Calculations on the reaction [C6H5N]H* + Hf(NMe2)4 → [C6H5N]Hf(NMe2)3* + HNMe2 (Hf(NMe2)4 = tetrakis(dimethylamido)hafnium) at a full inhibitor layer of aniline (bound by aniline → C6H6N* + ½ H2; 3.7 per nm²), less one molecule per cell, on clean (110) surface of copper (at a gas pressure of 10 Pa, in a 1.08 nm² simulation cell) with transition-state theory on r2SCAN+rVV10 (remark: not checked against measurements; with estimated vibrations) yield a log10 of the prefactor of the reaction from the adsorbed state in s⁻¹ (250 °C) of 13.1 and a log10 of the rate constant of the reaction from the adsorbed state in s⁻¹ (250 °C) of 2.2.
With transition-state theory on r2SCAN+rVV10, we obtain for the reaction Hf(NMe2)4 → HfC8H24N4(H)* (in which the surface's O-H bond parts, with what it took from the surface in brackets; Hf(NMe2)4 = tetrakis(dimethylamido)hafnium) at a full inhibitor layer of FC6H4NH2 (bound by FC6H4NH2 + OH* → C6H5NF* + H2O; 3.3 per nm²), less one molecule per cell, on amorphous HfO₂ with 6.7 OH/nm² (at a gas pressure of 10 Pa, in a 1.19 nm² simulation cell) (remark: not checked against measurements; from a constrained structure, not a true saddle; one patch of a glass that a learned potential made; with estimated vibrations) a log10 of the prefactor of the reaction from the adsorbed state in s⁻¹ (250 °C) of 9.9 and a log10 of the rate constant of the reaction from the adsorbed state in s⁻¹ (250 °C) of 10.7.
Calculations on the reaction LaCp3 → La(C5H5)2* + C5H5* (LaCp3 = tris(cyclopentadienyl)lanthanum) at a full inhibitor layer of aniline (bound by aniline → C6H6N* + ½ H2; 4.5 per nm²), less one molecule per cell, on clean (100) surface of TiN (at a gas pressure of 10 Pa, in a 1.78 nm² simulation cell) with transition-state theory on r2SCAN+rVV10 (remark: not checked against measurements; from a constrained structure, not a true saddle; its electronic state is in doubt; the inhibitors move aside, over an unknown barrier; with estimated vibrations) yield a log10 of the prefactor of the reaction from the adsorbed state in s⁻¹ (250 °C) of 12.7 and a log10 of the rate constant of the reaction from the adsorbed state in s⁻¹ (250 °C) of -36.1.
Calculations on the reaction [C6H13S]* + HfCl4 → Cl* + [C6H13S]HfCl3 at a full inhibitor layer of hexanethiol (bound by HexSH → C6H13S* + ½ H2; 6.1 per nm²), less one molecule per cell, on clean (110) surface of tungsten (at a gas pressure of 10 Pa, in a 1.48 nm² simulation cell) with transition-state theory on r2SCAN+rVV10 (remark: not checked against measurements; from a constrained structure, not a true saddle; the reference layer relaxed to a lower form; the top may be a constrained point on the way into the layer; with estimated vibrations) yield a log10 of the prefactor of the reaction from the adsorbed state in s⁻¹ (250 °C) of 11.6.
With transition-state theory on r2SCAN+rVV10, we obtain for the reaction Ru(tmm)(CO)3 → Ru(tmm)(CO)3* (between the inhibitors; Ru(tmm)(CO)3 = tricarbonyl(trimethylenemethane)ruthenium) at a full inhibitor layer of (3-aminopropyl)triethoxysilane (bound by APTES → SiC9H22NO3* + ½ H2; 1.3 per nm²) on clean (0001) surface of ruthenium (at a gas pressure of 10 Pa, in a 1.57 nm² simulation cell) (remark: not checked against measurements; from a constrained structure, not a true saddle; the top may be a constrained point on the way into the layer; with estimated vibrations) a log10 of the prefactor of the reaction from the adsorbed state in s⁻¹ (250 °C) of 12.1 and a log10 of the rate constant of the reaction from the adsorbed state in s⁻¹ (250 °C) of 8.8.
With transition-state theory on r2SCAN+rVV10, we obtain for the reaction O-H* + MoCl5 → O-MoCl4* + HCl at a full inhibitor layer of phenol (bound by phenol + OH* → C6H5O* + H2O; 4.1 per nm²), less one molecule per cell, on amorphous SiO₂ with 4.1 OH/nm² (at a gas pressure of 10 Pa, in a 1.45 nm² simulation cell) (remark: not checked against measurements; one patch of a glass that a learned potential made; the slab has a lower form; with estimated vibrations) a log10 of the prefactor of the reaction from the adsorbed state in s⁻¹ (400 °C) of 12.2 and a log10 of the rate constant of the reaction from the adsorbed state in s⁻¹ (400 °C) of -4.5.
With transition-state theory on r2SCAN+rVV10, we obtain for the reaction HfCp(NMe2)3 → Hf(C5H5)(NMe2)2* + NMe2* (HfCp(NMe2)3 = (cyclopentadienyl)tris(dimethylamido)hafnium) on Mo(110) with a (2×1) overlayer of 0.5 ML O in threefold hollow sites (at a gas pressure of 10 Pa, in a 1.12 nm² simulation cell) (remark: this method missed its lab check on sticking probabilities; a higher saddle may lie on the way; crowded by its periodic images) a log10 of the prefactor of the reaction from the adsorbed state in s⁻¹ (250 °C) of 14.7.